MgCdHg₂Se₄ [I4̄2m] by MS-B86bl => electron effective mass 0.06 m_0
HgZnSe₂ [I4̄2d] by SCAN+rVV10 => electron effective mass 0.03 m_0
CdZrSeO₆ [P312] by LAK => electron effective mass 0.37 m_0
Na₂LaScSeS₃ [Pm] by r2SCAN+SOC (remark: doubtful) => electron effective mass 0.73 m_0
Cs₂PtF₂Br₂ [Pmm2] by DFT (PBEsol) => electron effective mass 1.19 m_0
Pb₂MgS₂Se [P3̄m1] by HSE06 hybrid DFT => electron effective mass 0.27 m_0
Mg₂In₂Se₅ [P3̄m1] by r2SCAN+D3(BJ) => electron effective mass 0.15 m_0
Sc₂O₂Se [P3̄m1] by GAM => electron effective mass 0.85 m_0